DFT results

Task: estimate the HSE12s+SOC result for an atomically thin sheet of CuAsSe2 (Pnma) (2L).
Answer: E_vac − E_CBM 4.5 eV

Q: What does DD-r2SCANH give for zinc telluride (P6422)?
A: The calculated largest energy gap near the Fermi level is 1.420 eV and the calculated gap between the highest occupied and lowest unoccupied levels is 1.420 eV.
In experiments on ZnTe (cubic, F-43m), the band gap is 2.2 eV (298 K).